Q: What does RPBE give for Pd at the Σ13 (320)[001] symmetric tilt grain boundary in fcc Cu (one solute atom per 0.69 nm²) (remark: only its sign in r2SCAN was checked against measurements)?
A: The solute-induced change in the work of separation per solute atom in the Rice-Wang model, solute staying where cleavage leaves it (negative = embrittling) is 0.26 eV.

Q: What does r2SCAN meta-GGA give for interstitial O at the coincidence interface of C54 TiSi2(001) with bcc Ta(110) (1 solute atom per 1.18 nm², 6:15 surface cell match, 10.7° rotation, Ta strained by 1.6% and 0.2%, a < b < c setting) (remark: this method missed its lab check; an idealized interface, with no sites tried inside the Ta; the conductor would break within itself first)?
A: The Rice-Wang ΔW_sep per solute, solute retained on the cleaved Ta surface (< 0 embrittling) is -1.50 eV and the segregation-induced change in ideal work of fracture per unit area, solute ending up on the Ta fracture surface is -0.20 J m-2.

Q: What does r²SCAN+rVV10 give for S substituting for Ni at the coincidence interface of NiAl(110) with two sheets of graphene (one solute atom per 1.04 nm², matched at 9:20 surface cells, rotated by 30°, graphene strained by 0.8% and -1.2%) (remark: the same calculation in r2SCAN missed its lab check; an idealized interface, with no sites tried inside the graphene)?
A: The ΔW_sep per solute atom (Rice-Wang), solute on the NiAl fracture surface, negative for embrittlement is -0.41 eV and the segregation-induced change in W_sep per unit area (solute staying on the NiAl fracture surface) is -0.06 J m-2.

Task: estimate the RPBE result for the Ni atom at the [1-210]-axis symmetric tilt grain boundary on the (10-11) plane of hcp Ru (areal solute density 1/0.66 nm⁻²) (remark: only its sign in r2SCAN was checked against measurements).
Answer: Rice-Wang strengthening energy per solute atom (positive = strengthening, negative = embrittling), solute in its most stable site on either fracture surface -0.24 eV